DFT results

## Co5GaB2 (#71)
r2SCAN results
remark: doubtful: it relaxed to a cell whose proportions differ from the given one's by over 8%
V/N: 9.9 A^3/atom

## double perovskite Sr2AlTaO6 (Fm-3m), Cr substituting for Ta, 1 in 4
r2SCAN results
remark: doubtful
energy of substitution: 5.92 eV

## (010) Ni3Sb2As2 surface (#14), 12.7 Å film
r2SCAN results
mean nearest-neighbour (NN) spacing: 2.375 Å
film thickness t from the outermost nuclear positions: 11.54 Å
smallest interatomic separation: 2.268 Å

## (10-10) MgRh2 surface (#194), 13.2 Å film
HSE06 results
computed band gap: 0.00 eV

## UPS (#129)
MACE-MPA-0 (machine-learned potential) results
heat of formation: -1.17 eV/atom

## (11-20) Cr2TaNbC4 surface (#166), 4.6 Å film
HSE06 results
E_vac − E_F: 4.29 eV

## TlCoBiCl6 (P312), (11-20) surface, 6.7 Å film
HSE06 results
γ_surf: 0.04 J m-2

## Pb3SSe2 (#15)
PBEsol results
V/N: 27.5 A^3/atom